DFT results

According to DFT (PBE), RuNiCu (space group I4mm) has an average volume per atom of 12.4 Å^3/atom.
At the DFT (PBE) level, orthorhombic CoPt2Ni(110) (space group Pmmm, No. 47) (8.6 Å thick film) (remark: doubtful: it includes the strain energy of another functional's geometry) shows a specific surface energy of 1.62 J/m^2.